Simulation summary

Q: What does DFT-LDA give for the TiHfB₄(100) surface (I4̄m2) (6.4 Å slab) (remark: doubtful: it includes the strain energy of another functional's geometry)?
A: The surface energy is 4.1 J/m².

Q: What does HSE06 hybrid DFT give for the (110) surface of Ti3Sn (Cmcm) (10.0 Å film) (remark: doubtful: it includes the strain energy of another functional's geometry)?
A: The surface energy is 1.6 J/m².